DFT results

According to r2SCAN, magnesium platinum germanide (MgPtGe) (Pnma, orthorhombic) has an imaginary part of the dielectric constant due to interband transitions at 3 eV of 11 and an imaginary part of the dielectric constant due to interband transitions at 5 eV of 6.4. According to r2SCAN, barium lanthanum nickel arsenide (BaLaNi$_{2}$As$_{2}$) (P-3m1, trigonal) has an imaginary part of the dielectric constant due to interband transitions at 0.5 eV of 30, an imaginary part of the dielectric constant due to interband transitions at 0.75 eV of 19, an imaginary part of the dielectric constant due to interband transitions at 1 eV of 12, an imaginary part of the dielectric constant due to interband transitions at 1.25 eV of 15, an imaginary part of the dielectric constant due to interband transitions at 1.5 eV of 15 and an imaginary part of the dielectric constant due to interband transitions at 2 eV of 9.6. At the r2SCAN+rVV10 level, bismuth scandium selenide (BiScSe) (P4/nmm, tetragonal) shows an imaginary part of the dielectric constant due to interband transitions at 3 eV of 6.8 and an imaginary part of the dielectric constant due to interband transitions at 5 eV of 7.4. According to r2SCAN, YInGa2 (P4/mmm) has an imaginary part of the dielectric constant due to interband transitions at 3 eV of 13 and an imaginary part of the dielectric constant due to interband transitions at 5 eV of 6.9. According to r2SCAN, intermetallic Y$_{4}$CoAu$_{3}$ (P4/mmm, tetragonal) has an imaginary part of the dielectric constant due to interband transitions at 0.5 eV of 52, an imaginary part of the dielectric constant due to interband transitions at 0.75 eV of 44, an imaginary part of the dielectric constant due to interband transitions at 1 eV of 25, an imaginary part of the dielectric constant due to interband transitions at 1.25 eV of 14, an imaginary part of the dielectric constant due to interband transitions at 1.5 eV of 11 and an imaginary part of the dielectric constant due to interband transitions at 2 eV of 7.6. At the r2SCAN level, intermetallic LiRhGa$_{5}$ (P4/mmm, tetragonal) shows an imaginary part of the dielectric constant due to interband transitions at 3 eV of 14 and an imaginary part of the dielectric constant due to interband transitions at 5 eV of 7.0. According to r2SCAN, Ni$_{2}$ThB$_{2}$C (I4/mmm, tetragonal) has an imaginary part of the dielectric constant due to interband transitions at 3 eV of 9.4 and an imaginary part of the dielectric constant due to interband transitions at 5 eV of 6.5. According to r2SCAN, intermetallic Hf$_{4}$ZrZn (P4/mmm, tetragonal) has an imaginary part of the dielectric constant due to interband transitions at 0.5 eV of 60, an imaginary part of the dielectric constant due to interband transitions at 0.75 eV of 47, an imaginary part of the dielectric constant due to interband transitions at 1 eV of 34, an imaginary part of the dielectric constant due to interband transitions at 1.25 eV of 28, an imaginary part of the dielectric constant due to interband transitions at 1.5 eV of 24 and an imaginary part of the dielectric constant due to interband transitions at 2 eV of 18. At the r2SCAN level, intermetallic CaGa$_{4}$ (C2/m, monoclinic) shows an imaginary part of the dielectric constant due to interband transitions at 3 eV of 23 and an imaginary part of the dielectric constant due to interband transitions at 5 eV of 5.5. According to r2SCAN, Sc3Rh4Ga (R-3m) has an imaginary part of the dielectric constant due to interband transitions at 0.5 eV of 96, an imaginary part of the dielectric constant due to interband transitions at 0.75 eV of 75, an imaginary part of the dielectric constant due to interband transitions at 1 eV of 55, an imaginary part of the dielectric constant due to interband transitions at 1.25 eV of 26, an imaginary part of the dielectric constant due to interband transitions at 1.5 eV of 19 and an imaginary part of the dielectric constant due to interband transitions at 2 eV of 13. According to r2SCAN, intermetallic In$_{4}$GaBi (Immm, orthorhombic) has an imaginary part of the dielectric constant due to interband transitions at 3 eV of 8.7 and an imaginary part of the dielectric constant due to interband transitions at 5 eV of 1.9. At the r2SCAN level, intermetallic Mg$_{3}$Ni$_{2}$Rh (P-3m1, trigonal) shows an imaginary part of the dielectric constant due to interband transitions at 3 eV of 8.0 and an imaginary part of the dielectric constant due to interband transitions at 5 eV of 4.0. According to r2SCAN, Ni2SmSb2 (P4/nmm) has an imaginary part of the dielectric constant due to interband transitions at 3 eV of 11 and an imaginary part of the dielectric constant due to interband transitions at 5 eV of 8.4. At the r2SCAN level, lanthanum iridium copper antimonide (La$_{2}$Ir$_{3}$CuSb$_{4}$) (P-4m2, tetragonal) shows an imaginary part of the dielectric constant due to interband transitions at 0.5 eV of 46, an imaginary part of the dielectric constant due to interband transitions at 0.75 eV of 33, an imaginary part of the dielectric constant due to interband transitions at 1 eV of 24, an imaginary part of the dielectric constant due to interband transitions at 1.25 eV of 19, an imaginary part of the dielectric constant due to interband transitions at 1.5 eV of 13 and an imaginary part of the dielectric constant due to interband transitions at 2 eV of 11. According to r2SCAN, Au2CuMg (P4/mmm) has an imaginary part of the dielectric constant due to interband transitions at 0.5 eV of 44, an imaginary part of the dielectric constant due to interband transitions at 0.75 eV of 14, an imaginary part of the dielectric constant due to interband transitions at 1 eV of 9.3, an imaginary part of the dielectric constant due to interband transitions at 1.25 eV of 7.0, an imaginary part of the dielectric constant due to interband transitions at 1.5 eV of 6.3 and an imaginary part of the dielectric constant due to interband transitions at 2 eV of 7.0. According to r2SCAN, In$_{3}$AgPt$_{2}$Y$_{2}$La (Amm2, orthorhombic) has an imaginary part of the dielectric constant due to interband transitions at 0.5 eV of 36, an imaginary part of the dielectric constant due to interband transitions at 0.75 eV of 23, an imaginary part of the dielectric constant due to interband transitions at 1 eV of 25, an imaginary part of the dielectric constant due to interband transitions at 1.25 eV of 34, an imaginary part of the dielectric constant due to interband transitions at 1.5 eV of 31 and an imaginary part of the dielectric constant due to interband transitions at 2 eV of 19. At the r2SCAN level, intermetallic Ca$_{4}$ZnIn (C2/c, monoclinic) shows an imaginary part of the dielectric constant due to interband transitions at 0.5 eV of 73, an imaginary part of the dielectric constant due to interband transitions at 0.75 eV of 63, an imaginary part of the dielectric constant due to interband transitions at 1 eV of 37, an imaginary part of the dielectric constant due to interband transitions at 1.25 eV of 25, an imaginary part of the dielectric constant due to interband transitions at 1.5 eV of 21 and an imaginary part of the dielectric constant due to interband transitions at 2 eV of 9.7. According to r2SCAN, intermetallic Sc$_{3}$Ni$_{2}$Zn$_{4}$ (C2/m, monoclinic) has an imaginary part of the dielectric constant due to interband transitions at 0.5 eV of 92, an imaginary part of the dielectric constant due to interband transitions at 0.75 eV of 59, an imaginary part of the dielectric constant due to interband transitions at 1 eV of 41, an imaginary part of the dielectric constant due to interband transitions at 1.25 eV of 32, an imaginary part of the dielectric constant due to interband transitions at 1.5 eV of 24 and an imaginary part of the dielectric constant due to interband transitions at 2 eV of 16. At the r2SCAN level, intermetallic Zr$_{5}$CuPb$_{3}$ (P6$_{3}$/mcm, hexagonal) shows an imaginary part of the dielectric constant due to interband transitions at 0.5 eV of 72, an imaginary part of the dielectric constant due to interband transitions at 0.75 eV of 26, an imaginary part of the dielectric constant due to interband transitions at 1 eV of 20, an imaginary part of the dielectric constant due to interband transitions at 1.25 eV of 22, an imaginary part of the dielectric constant due to interband transitions at 1.5 eV of 20 and an imaginary part of the dielectric constant due to interband transitions at 2 eV of 17. According to r2SCAN, intermetallic SrPdCu (P-6m2, hexagonal) has an imaginary part of the dielectric constant due to interband transitions at 0.5 eV of 0.13, an imaginary part of the dielectric constant due to interband transitions at 0.75 eV of 5.5, an imaginary part of the dielectric constant due to interband transitions at 1 eV of 11, an imaginary part of the dielectric constant due to interband transitions at 1.25 eV of 11, an imaginary part of the dielectric constant due to interband transitions at 1.5 eV of 8.7 and an imaginary part of the dielectric constant due to interband transitions at 2 eV of 13. At the r2SCAN level, intermetallic V$_{2}$FePd (P4/mmm, tetragonal) shows an imaginary part of the dielectric constant due to interband transitions at 3 eV of 24 and an imaginary part of the dielectric constant due to interband transitions at 5 eV of 10. According to r2SCAN, indium tin fluoride (InSnF$_{6}$) (Fm-3m, cubic) has an imaginary part of the dielectric constant due to interband transitions at 3 eV of 0.44 and an imaginary part of the dielectric constant due to interband transitions at 5 eV of 0.14. According to r2SCAN, iron germanide (Fe$_{4}$Ge) (I4/m, tetragonal) has an imaginary part of the dielectric constant due to interband transitions at 0.5 eV of 67, an imaginary part of the dielectric constant due to interband transitions at 0.75 eV of 38, an imaginary part of the dielectric constant due to interband transitions at 1 eV of 27, an imaginary part of the dielectric constant due to interband transitions at 1.25 eV of 24, an imaginary part of the dielectric constant due to interband transitions at 1.5 eV of 22 and an imaginary part of the dielectric constant due to interband transitions at 2 eV of 17. At the r2SCAN level, intermetallic SrCaGa$_{2}$Al$_{2}$ (P-3m1, trigonal) shows an imaginary part of the dielectric constant due to interband transitions at 3 eV of 15 and an imaginary part of the dielectric constant due to interband transitions at 5 eV of 5.8.